γ-AgI / r2SCAN+rVV10 / electrons per atom (filled shells, Ag 4d): 9.9 / band centre from the valence band top (filled shells, Ag 4d): -3.12 eV / electrons per atom (filled shells, I 5p): 5.5 / band centre from the valence band top (filled shells, I 5p): -2.68 eV